Compound & Symmetry & Functional & Absorption of a small sphere in water (400 to 700 nm) [μm²/μm³] & Absorption of a small sphere in water (700 to 1350 nm) [μm²/μm³] \\
\hline
InSc2 & P-62m & r2SCAN & 21 & 5.4 \\
Zr2HfYP4 & P2/m & r2SCAN & 18 & 12 \\
Ga2Co5Ti & I4/mmm & r2SCAN & 11 & 4.8 \\
HfNiCuAl & F-43m & r2SCAN & 15 & 5.5 \\
ordered Sr0.5Ca0.5La & R3m & r2SCAN & 28 & 5.9 \\
SnAu5Mg4 & P4/mmm & r2SCAN & 9.2 & 1.9 \\
Sc2Co2Si & Immm & r2SCAN & 15 & 5.1 \\
Al4V2Ta & I4/mmm & r2SCAN & 11 & 4.0 \\
FeYC & Imma & r2SCAN & 17 & 5.8 \\
RhCoY2 & P4/mmm & r2SCAN & 16 & 6.4 \\
Pt4B & P4/nmm & r2SCAN & 16 & 2.9 \\
quaternary Heusler GaCoFeMn & - & r2SCAN & 12 & 4.1 \\
Ga3Y10Te3 & P-62m & r2SCAN & 19 & 6.2 \\
NbTiP & Pnma & r2SCAN & 13 & 4.2 \\
ordered NiGa0.75Al0.25 & R3 & r2SCAN & 14 & 4.9 \\
Rh3Y & P63/mmc & r2SCAN & 13 & 3.3 \\
AlTa3C & Cmcm & r2SCAN & 13 & 4.7 \\
ScRh3P2 & C2/m & r2SCAN & 12 & 4.3 \\
SnIn4AgSe8 & R3m & r2SCAN+rVV10 & 5.1 & 2.0 \\
Cu9MgY2 & R-3m & r2SCAN & 21 & 3.8 \\
Co3Ge2 & P-6m2 & r2SCAN & 14 & 4.9 \\
YAgIn & P-62m & r2SCAN & 16 & 4.8 \\
RuLa5Si2 & Pbam & r2SCAN & 14 & 5.2 \\
Mn3Co & Immm & r2SCAN & 11 & 4.4 \\